Computed values

Q: What does DFT-LDA give for In2BNP2 [Cm]?
A: The density of states within about 0.2 eV of the Fermi level is 0.059 states/eV per atom.

Task: estimate the HSE06 hybrid DFT result for Sc4InC2S [P-6m2, #187].
Answer: density of states within about 0.2 eV of the Fermi level 0.124 states/eV per atom